compound	symmetry	case	method	result
FrCoF₃	P6₃/mmc, hexagonal	neutral vacancy on the francium sublattice (VFr), 30-atom host supercell	r2SCAN	net spin moment of the cell 19 μB; largest spin moment on one atom 2.783 μB
K₂W₂O₇(010) slab	P2₁/c, monoclinic	slab thickness = 13.7 Å	PBEsol	ionization potential 5.63 eV